Within r2SCAN, As1 Bi1 Pd4 (P2_1/m) is found to have a L* of 79, an a* value of 0.00, a b* value of 3 and a CIELAB chroma C* of 3.